When a Si atom (bonded to 3 C and N; one of 2 alike) of intact adsorbed SiMe3(NHSiMe3) on dehydrated amorphous SiO₂ surface exposing strained silicon atoms and bearing 1.4 free OH groups per square nanometer (coverage 0.69 per nm²) is calculated with r²SCAN on r²SCAN+rVV10 geometries (remark: one small patch, and a learned potential made the glass; the surface is metastable, as it has a lower form), the ground-state q_Bader(Si) is 2.83 e, the Si Bader charge (core-hole state, incl. hole charge) is 1.94 e, the change in adsorbate Bader electron population from the ground state to the core-hole state (overestimates electron transfer) is 0.09 and the full span of initial-state Si 2p3/2 XPS shifts within the set of like atoms (highest − lowest) is 0.11 eV.
We ran r2SCAN meta-GGA on O_C in 4H-SiC (4H polytype, charge 0, on the C site with 4 Si at 1.89 Å) and found that its Bader atomic charge at a single Si site (distance to defect centre: 3.4 Å) is 2.73 e, its Bader atomic charge at a single Si site (distance to defect centre: 4.4 Å) is 2.73 e and its Bader atomic charge at a single Si site (distance to defect centre: 4.6 Å) is 2.71 e.
We ran r²SCAN on r²SCAN+rVV10 geometries on a Si atom (bonded to 2 Cl, and to N of the surface) of intact adsorbed SiCl2 on β-Si₃N₄(0001) surface with 6.0 NH₂ and 6.0 NH groups per nm² (coverage 0.67 per nm²) (remark: at best metastable, as a reacted form is lower) and found that its ground-state q_Bader(Si) is 1.52 e, its Si Bader charge (core-hole state, incl. hole charge) is 1.42 e and its change in adsorbate Bader electron population from the ground state to the core-hole state (overestimates electron transfer) is 0.37.
We ran r2SCAN meta-GGA on the V_N-Si_B complex in BN [F4̄3m, #216] (charge +2, atom: Si with 3 N at 1.74 Å, part of the defect) (remark: the vacancy's electrons may be shared out unevenly) and found that its Si Bader charge q (ground state) is 2.07 e.
We ran r²SCAN on r²SCAN+rVV10 geometries on a Si atom (bonded to 3 C and Cl) of intact adsorbed SiMe3Cl on bare NiSi(010), in the setting Pnma, whose b is the shortest axis (coverage 0.89 per nm²) (remark: the thin slab distorts; the surface is metastable, as it has a lower form; at best metastable, as a reacted form is lower; the hole is probably overscreened in this small cell) and found that its Si Bader charge (core-hole state, incl. hole charge) is 1.77 e and its change in adsorbate Bader electron population from the ground state to the core-hole state (overestimates electron transfer) is 0.45.
When Si on Ga's site next to a vacancy of Zn in InGaZnO4 [P2/m] (Ga and Zn ordered in rows, charge -1, atom: Si with 4 O at 1.62 to 1.68 Å, part of the defect) is calculated with r2SCAN meta-GGA, the Si Bader charge q (ground state) is 3.20 e.
When silicon diffusing by the vacancy mechanism in TiN [Fm3̄m, #225] (on N's site, paired with a vacancy of N) is calculated with r2SCAN meta-GGA, the Bader charge on Si at the saddle point is -0.36 e, the Si magnetic moment at the saddle point is 0.0 μ_B, the relaxation volume at the saddle point is 16.9 Å³ and the d_min(Si-N) at the TS is 1.76 Å.
When a surface Si atom (bonded to 3 Si, and to Cl of the adsorbate; 1.6 Å below the adsorbate-free surface's top heavy atom) beside reacted SiHCl3 (split into Cl2H2OSi (with OH from the slab, with no bond to the surface) and Cl (on Si)) on (2×1)-reconstructed Si(100) surface with one Si–OH and one Si–H per dimer, all Si–OH on the same side of the row (coverage 0.85 per nm²) is calculated with r²SCAN on r²SCAN+rVV10 geometries (remark: other products may be lower), the ground-state q_Bader(Si) is 0.51 e and the Si Bader charge (core-hole state, incl. hole charge) is -0.55 e.
We ran r²SCAN on r²SCAN+rVV10 geometries on a surface Si atom (bonded to 2 Co and Si, and to F and C of the adsorbate; 0.6 Å above the adsorbate-free surface's top heavy atom) beside reacted CF2 (split into CF (on Co and Si) and F (on Si)) on bare CoSi2(111), ending in a Si-Co-Si trilayer (coverage 0.91 per nm²) (remark: other products may be lower) and found that its ground-state q_Bader(Si) is 1.91 e and its Si Bader charge (core-hole state, incl. hole charge) is 1.18 e.
We ran r2SCAN meta-GGA on Si interstitial in a-Ta₅₀Si₂₀N₃₀ (relaxed from the largest voids, mean over sites) (remark: a learned potential made the glass) and found that its Bader charge of Si at rest is -0.38 e, its volume of the Bader basin of Si at its resting site is 16.1 Å³, its magnetic moment on Si at its relaxed site is 0.0 μ_B and its first-neighbour distance of the Si atom at its local energy minimum is 2.14 Å.
When Ta_Si in zinc-blende SiGe (an ordered alloy, charge +1) is calculated with r2SCAN meta-GGA (remark: leaves out electrons in basins with no nucleus), the Bader atomic charge at a single Si site (distance to defect centre: 3.9 Å) is 0.29 e, the mean Bader charge on 3 Si atoms at 4.0 Å from the defect centre is 0.32 e, the Bader atomic charge at a single Si site (distance to defect centre: 4.6 Å) is 0.30 e, the Bader atomic charge at a single Ge site (distance to defect centre: 5.4 Å) is -0.31 e and the mean Bader charge on 2 Ge atoms at 5.5 Å from the defect centre is -0.32 e.
We ran r²SCAN (VASP) on Si on Ge's site at the intrinsic stacking fault on (111) in Ge [Fd-3m] (charge 0) and found that its QTAIM charge of Si in the site adjacent to the fault plane is 0.3 e, its closest silicon–germanium contact at the position nearest the plane of the fault is 2.420 Å, its off-center displacement of Si at the site closest to the fault plane is 0.00 Å, its Bader charge of Si far from the fault is 0.3 e, its shortest Si–Ge bond length far from the fault is 2.419 Å and its off-site shift Δr(Si) at a site remote from the fault is 0.00 Å.